NaI (Fm-3m)
functional: DFT (PBEsol)
unit-cell parameter a: 6.392 Å
ρ: 3.812 g cm⁻³
average nearest-neighbor distance: 3.196 Å
minimum nearest-neighbour distance: 3.196 Å
experimental value: a = 6.5 Å, density = 3.67 g/cm³ (undoped)